We ran r2SCAN+rVV10 on the reaction O-H* + HfCl4 → O-HfCl3* + HCl at a full inhibitor layer of 1,3-diisopropylimidazol-2-ylidene (bound by IiPr + H* → C9H17N2*; 0.7 per nm²) on non-crystalline SiO2 with 4.1 surface OH groups per square nanometer (simulation cell cross-section 1.45 nm²) (remark: one patch of a glass that a learned potential made; the slab has a lower form) and found that its reacting H-Cl distance at the transition state is 1.38 Å, its reacting Hf-O distance at the transition state is 2.07 Å, its reacting O-H distance at the transition state is 1.54 Å and its reacting Hf-Cl distance at the transition state is 3.00 Å.

We ran r2SCAN+rVV10 on the reaction O-H* + HfCl4 → O-HfCl3* + HCl at a full inhibitor layer of trimethoxy(propyl)silane (bound by Si(nPr)(OMe)3 + H* → SiC5H13O2* + CH4O; 1.6 per nm²) on non-crystalline Ta2O5 with 4.7 surface OH groups per square nanometer (simulation cell cross-section 1.27 nm²) (remark: one patch of a glass that a learned potential made; the slab has a lower form) and found that its reacting H-Cl distance at the transition state is 1.49 Å, its reacting Hf-O distance at the transition state is 2.01 Å, its reacting O-H distance at the transition state is 1.27 Å and its reacting Hf-Cl distance at the transition state is 3.23 Å.

We ran r2SCAN+rVV10 on the reaction O-H* + MoCl5 → O-MoCl4* + HCl at a full inhibitor layer of 3-hexyne (bound by hexyne + H* → C6H11*; 2.7 per nm²), less one molecule per cell, on non-crystalline TiO2 with 4.1 surface OH groups per square nanometer (simulation cell cross-section 1.46 nm²) (remark: an unconfirmed saddle; its electronic state is in doubt; one patch of a glass that a learned potential made) and found that its reacting H-Cl distance at the transition state is 1.49 Å, its reacting Mo-O distance at the transition state is 1.87 Å, its reacting O-H distance at the transition state is 1.27 Å and its reacting Mo-Cl distance at the transition state is 2.76 Å.

We ran r2SCAN+rVV10 on the reaction O-H* + MoOCl4 → O-MoOCl3* + HCl at a full inhibitor layer of acetic acid (bound by AcOH + OH* → C2H3O2* + H2O; 5.4 per nm²) on non-crystalline Al2O3 with 7.2 surface OH groups per square nanometer (simulation cell cross-section 1.11 nm²) (remark: one patch of a glass that a learned potential made; the reference layer relaxed to a lower form; the slab has a lower form) and found that its reacting H-Cl distance at the transition state is 1.54 Å, its reacting Mo-O distance at the transition state is 1.94 Å, its reacting O-H distance at the transition state is 1.27 Å and its reacting Mo-Cl distance at the transition state is 2.80 Å.